DFT results

Formula, System, Functional, Remark, Size of the vacuum-level shift from one face to the other [eV]
a free-standing (010) film of 6 cation layers cut from antipolar orthorhombic (Pbca) HfO2, "indexed on a 10.0 × 5.2 × 5.0 Å cell, with 2 HF taken up on each face per 50 Å² cell", r2SCAN+rVV10, not checked against measurements; sensitive to the arrangement of H, 0.01
vacuum-separated Hf0.5Zr0.5O2 (001) slab containing 6 cation layers and constructed from the monoclinic structure (space group P21/c), "Hf and Zr in alternate planes, with 2 HF taken up on each face per 27 Å² cell", PBEsol on r2SCAN+rVV10 geometries, not checked against measurements; sensitive to the arrangement of H, 0.45